r²SCAN gives Ca3Ga (Fm-3m) a density of states within about 0.2 eV of the Fermi energy of 0.678 states/eV per atom and a Fermi-surface average of vF of 3.934 10⁵ m/s.
GGA-PBEsol predicts that C4HfY (Pmmm) (-0.5% biaxial strain parallel to (001)) has a density of states within about 0.2 eV of the Fermi energy of 0.208 states/eV per atom, a strain energy of 1.065 meV per atom and a mean biaxial stress (tension positive) of -3.258 GPa.
GGA-PBE predicts that an isolated sheet of Ge (remark: doubtful) has a density of states within about 0.2 eV of the Fermi energy of 0.186 states/eV per atom.
DFT-LDA gives Cu5IrTaTi3 (Amm2) (8 GPa) a density of states within about 0.2 eV of the Fermi energy of 0.545 states/eV per atom.
r²SCAN gives NiPd2PtSi4 (Pm) a density of states within about 0.2 eV of the Fermi energy of 0.262 states/eV per atom.
GGA-PBEsol gives AlInZn (P4mm) a density of states within about 0.2 eV of the Fermi energy of 0.358 states/eV per atom and a Fermi-surface average of vF of 9.698 10⁵ m/s.
GGA-PBEsol predicts that a sheet of MoReSe4 (+3% biaxial strain in its plane) has a density of states within about 0.2 eV of the Fermi energy of 0.559 states/eV per atom, a strain energy of 17.12 meV per atom and an average in-plane stress (tensile positive) of 2.811 N/m.
GGA-PBE gives Au2In2Bi (P3m1) a density of states within about 0.2 eV of the Fermi energy of 0.419 states/eV per atom.